{"compound": "surface reaction CH₃NH₂_ads → CH₃_ads + NH₂_ads on Ni₂Al₃(101̄1), Al termination", "method": "harmonic transition-state theory on rev-vdW-DF2", "remark": "this method missed its lab check on barriers", "log10(kf/s⁻¹) at 200 °C": -2.4, "log10(kf/s⁻¹) at 300 °C": 0.5, "log10(kf/s⁻¹) at 400 °C": 2.6, "common logarithm of the rate constant of the back reaction in s⁻¹ per site, at 300 °C and unit coverages": -14.2, "reactive sticking coefficient at 300 °C (log10)": -5.2}
{"compound": "wurtzite AlN", "space_group": "P63mc", "system": "Si on Al's site next to Ti on Al's site, charge -1, spin 3/2, about C1 symmetry, nucleus: Al with 4 N at 1.80 to 1.90 Å, 3.19 Å from the atom with the most spin", "method": "r2SCAN on HSE06 geometries", "²⁷Al nuclear quadrupole coupling constant (NQCC) [MHz]": -5.55, "site spin magnetisation (Voronoi-cell integration) [electrons]": 0.018}
{"compound": "one Sr atom on a free-standing octahedral (1T) ZrS₂ monolayer missing one S atom from its upper face", "method": "r2SCAN+rVV10", "remark": "not checked against measurements; assumes that the spin changes freely", "out-of-plane diffusion barrier across the sheet from the top side, from the landing site [eV]": 3.64, "out-of-plane diffusion barrier across the sheet from the bottom side, from the landing site [eV]": 3.76, "through-sheet diffusion barrier from the deepest site [eV]": 3.84}
{"compound": "diffusion of the pair of substitutional Sb and a vacancy on Si sites along the coincidence interface of tetragonal WSi2(110) with Ti-terminated TiN(111)", "system": "4:9 coincidence cell, rotation angle 0.2°, TiN strained by 1.2% and 0.4%", "method": "r2SCAN", "remark": "this method missed its lab check; an idealized interface", "defect segregation energy with respect to bulk WSi₂ (negative = bound) [eV]": -1.11}
{"compound": "the gas-phase ligand exchange Ti(C2H5)2F2 + Zn(C2H5)2 → Ti(C2H5)3F + Zn(C2H5)F", "method": "ωB97M-V//ωB97X-D3(BJ)", "remark": "not checked against measurements", "ΔH_rxn at 298 K [kJ/mol]": 107.3, "molar Gibbs energy change on reaction at 100 °C and a pressure of 1 bar [kJ/mol]": 106.8, "molar Gibbs energy change on reaction at 200 °C and a pressure of 1 bar [kJ/mol]": 106.8, "molar Gibbs energy change on reaction at 300 °C and a pressure of 1 bar [kJ/mol]": 106.7, "molar Gibbs energy change on reaction at 400 °C and a pressure of 1 bar [kJ/mol]": 106.6}
{"compound": "Nb₄N₃", "space_group": "I4/mmm, #139", "system": "Ta at the Nb position (Ta(Nb)), most favorable crystallographically distinct site, rich conditions limited only by the pure elements or spontaneous vacancies, no other intermetallics or compounds included", "method": "r2SCAN", "remark": "not checked against measurements", "Ta impurity formation energy in the Nb-rich limit, referenced to bulk Ta [eV]": -0.03, "Ta impurity formation energy in the N-rich limit, referenced to bulk Ta [eV]": -1.66}
{"compound": "a-InGaZnO₄ model prepared by cooling at 3 K/ps", "system": "Zn atom (bonded to 4 O; 3.62 Å from the defect) at an O vacancy with one H 2.2 Å away (charge -1; as H on metal; the missing O was bonded to 2 Ga and 1 Zn; the metals nearest to the vacant site are Ga at 1.6 Å, Ga at 1.6 Å, Zn at 2.1 Å, Ga at 3.2 Å and Zn at 3.4 Å)", "method": "LAK on r2SCAN geometries", "remark": "such values missed their lab check; a learned potential made the glass; metals trap two of the electrons, and in HSE06 such forms are almost never as stable as charge +1", "⁶⁷Zn quadrupole coupling constant (C_Q) [MHz]": 14.1}
{"compound": "otherwise pristine GaP(110) surface", "system": "reaction PH3(g) + CH3* → PH2* + CH4(g) (exchange with a surface group; the molecule's H atom bonds to the surface group's C atom, and the rest of the molecule stays on the surface) at a surface Ga atom, H adsorbed on a neighboring P atom, simulation cell of 1.25 nm²", "method": "r2SCAN+rVV10", "remark": "not checked against measurements", "E(pre-reaction complex) − E(surface) − E(gas-phase reactant) [eV]": -0.95, "overall reaction energy ΔE (isolated reactants → isolated products) [eV]": -0.70, "energy of the adsorbed products relative to the separated reactants, prior to desorption [eV]": -0.94, "energy of desorption of the volatile reaction product [eV]": 0.25}
{"compound": "interstitial F in amorphous In-Ga-Zn oxide (In:Ga:Zn = 2:3:1)", "method": "HSE06 (relaxed in HSE06)", "remark": "a learned potential made the glass; not checked against measurements; a lower hop is often missed; one hop doesn't show how mobile it is", "σ(Ea) over sites, lowest single hop of F, q = -1 [eV]": 0.38}
{"compound": "clean Rh(111) single-crystal surface", "system": "ordered monolayer of the thiol C11H25NS (R-SH → RS* + ½ H2, R = 11-aminoundecyl), molecular coverage 4.6 nm⁻², 2 per periodic cell", "method": "rev-vdW-DF2", "number of gauche defects in the chains [per cell]": 0, "number of adsorbate–surface bonds averaged over the molecules [per molecule]": 3, "average distance from the adsorbate's S to the surface Rh atoms it is bonded to [Å]": 2.38}
{"compound": "Hf(CH3O)(MeCp)2(NH2) adsorbed on Hf/N-terminated HfN(100)", "method": "r2SCAN+rVV10//rev-vdW-DF2", "remark": "the same calculation in rev-vdW-DF2 missed its lab check", "energy of formation from Hf(s), CH₄(g), H₂O(g), NH₃(g) and H₂(g) [eV]": 8.09}
{"compound": "non-crystalline In-Ga oxide of metal composition In:Ga = 1:2", "system": "O atom (bonded to 3 Ga; 2.79 Å from the defect) at an O vacancy (charge 0; the missing O was bonded to 3 Ga; nearest metals Ga at 1.6 Å, Ga at 1.7 Å, Ga at 2.3 Å, Ga at 2.9 Å and Ga at 3.1 Å)", "method": "LAK on r2SCAN geometries", "remark": "such values missed their lab check; a learned potential made the glass", "¹⁷O QCC (C_Q) [MHz]": 5.23}
{"compound": "[Hf(C₂H₃O₂)₂(H₂O)₄]2+ in water", "system": "dodecahedral, singlet, ligand bound by 4 carboxyl O; ligand, in any protonation state: acetate", "method": "B3LYP-D4/C-PCM with 12 explicit outer waters", "avg. d(Hf–O_carboxyl) [Å]": 2.270, "mean hafnium–oxygen distance for inner-sphere water ligands [Å]": 2.172, "number of H-bonds donated by the solute to the outer waters": 8, "number of HOH···solute hydrogen bonds from the outer waters": 2}
{"compound": "threefold-coordinated Si atom with one dangling bond and three O neighbours, near the interface between SiO₂ and Si(110)", "system": "4.3 Å into the amorphous SiO2 from interface 2, total charge 0, reaction: Si-H + H2O → Si-OH + H2", "method": "RPBE", "remark": "one path at one site in one model; may include a change elsewhere in the stack; not checked against measurements", "reverse barrier [eV]": 1.99}
{"compound": "ZnO (space group P63mc) doped with 2.6×10²¹ cm⁻³ Ti (6.25% of the Zn sublattice)", "system": "periodic charge-neutral dopants, lattice of the undoped crystal from r2SCAN, site point group m, no spin-orbit coupling", "method": "r2SCAN", "remark": "the same calculation in HSE06 missed its lab check; another form is close in energy, and other methods may prefer it", "Fermi level position above the VBM [eV]": 2.948, "optical band gap widening [eV]": 1.943, "electron optical effective mass [m_e]": 0.620, "Drude plasma frequency [eV]": 2.43}
{"compound": "H₂* → 2 H* on C₆H₆-precovered Mo(321) (1.8 C₆H₆/nm²)", "system": "surface cell area 1.67 nm²", "method": "rev-vdW-DF2", "d(H–H) at the saddle point for the bond being cleaved [Å]": 1.06, "transition-state imaginary-mode wavenumber with immobile slab atoms, sign dropped [cm^-1]": 651, "total net Bader charge of the adsorbed species in the TS geometry [e]": -0.34}
{"compound": "AbbA BccB-stacked GaSe-type In₂SeTe bilayer, upper layer Se-In-In-Te and lower layer Te-In-In-Se from the bottom", "system": "stacking notation starts at the bottom, capitals mark anions", "method": "HSE06 on r2SCAN+rVV10 geometries", "remark": "not checked against measurements", "theoretical band gap Eg [eV]": 1.55}
{"compound": "AlH(CH₃)₂ on the Al-terminated (110) surface of Al₃Ti precovered with 10.0 Cl/nm²", "system": "surface cell area 1.4 nm²", "method": "optB88-vdW//rev-vdW-DF2", "remark": "the same calculation in rev-vdW-DF2 missed its lab check on clean surfaces; the surface itself rearranges; an adsorbed state may be short-lived; the layer has a lower arrangement that the search missed; may include a further rebuilding of the surface; it binds differently on the clean surface", "adsorption energy penalty vs. the clean surface (positive = weaker binding) [eV]": -0.18}
{"compound": "Si2N2O", "space_group": "Cmc21", "system": "C on N's site next to N on O's site, charge -1, spin 1/2, about C1 symmetry, nucleus: Si with 4 N at 1.62 to 1.77 Å, 4.38 Å from the atom with the most spin", "method": "PBEsol on HSE06 geometries", "remark": "the isotropic part lacks core polarization", "isotropic ²⁹Si hyperfine parameter A_iso [MHz]": -30.0, "²⁹Si dipolar hyperfine coupling T (A∥ = a_iso + 2T) [MHz]": -3.06}
{"compound": "reaction Cu(hfac)2* → Cu(hfac)* + hfac* on Al-terminated θ-CuAl2(001) precovered with 1.6 CH3CH(CH2)CH3 per nm²", "system": "1.83 nm² cell, hfac: hexafluoroacetylacetonate", "method": "harmonic transition-state theory on RPBE//rev-vdW-DF2", "remark": "the layer has a lower arrangement that the search missed; the saddle has no imaginary mode on a rigid slab; the surface itself rearranges; may be too fast, as any rise to the separated fragments isn't counted", "log10 γ (reaction probability per gas-phase collision with the surface, no blocking by the layer, 300 °C)": 0.0}
{"compound": "abstraction SiCl(CH₃)₃(g) + Br(g) → SiCl(CH₂)(CH₃)₂(g) + HBr(g)", "method": "transition-state theory with Eckart tunneling on PW6B95-D3(BJ)//ωB97X-D3(BJ)", "remark": "a lower saddle may exist", "log10 of the high-pressure-limit rate constant (cm³ molecule⁻¹ s⁻¹) at 100 °C": -18.7, "log10 of the high-pressure-limit rate constant (cm³ molecule⁻¹ s⁻¹) at 200 °C": -17.1, "log10 of the high-pressure-limit rate constant (cm³ molecule⁻¹ s⁻¹) at 300 °C": -16.0, "log10 of the high-pressure-limit rate constant (cm³ molecule⁻¹ s⁻¹) at 400 °C": -15.3}
{"compound": "ZrC", "space_group": "Fm-3m", "system": "dissolved Co, rich limits set by the pure elements or spontaneous vacancies, ignoring other compounds", "method": "RPBE on r2SCAN geometries", "remark": "the same calculation in r2SCAN missed its lab check; this route is in doubt", "equilibrium activation energy for diffusion by the Zr vacancy mechanism, relative to its most stable site (Zr-rich limit) [eV]": 9.37, "Q (V_Zr mechanism, equilibrium, C-rich, from the most stable site) [eV]": 7.48}
{"compound": "ruthenium", "space_group": "P6₃/mmc, #194", "system": "cleavage fracture on a (0001) plane decorated with Sn_Ru substitutional defects, Γ_Sn = 3.95 nm⁻² (1 per 4 primitive 2D cells), cell charge q = 0, cut between atomic planes spaced by 2.13 Å, post-cleavage state with Sn on the geometry-optimized surface", "method": "r2SCAN", "remark": "r2SCAN probably overstates the clean faces' magnetism", "workfunction (of the face with Sn) [eV]": 4.58}
{"compound": "reaction HfBr₄(g) + 4 SiH₄(g) → HfSi₂(s) + 2 SiBr₂(g) + 8 H₂(g), per HfBr₄ consumed", "method": "RPBE//rev-vdW-DF2", "remark": "this method missed its lab check, putting depositions too far uphill", "reaction energy (electronic) [eV]": 3.66, "Gibbs free energy change at 200 °C for gaseous reactants and products each at 1 bar [eV]": 0.61, "Gibbs free energy change at 300 °C for gaseous reactants and products each at 1 bar [eV]": 0.04, "Gibbs free energy change at 400 °C for gaseous reactants and products each at 1 bar [eV]": -0.54}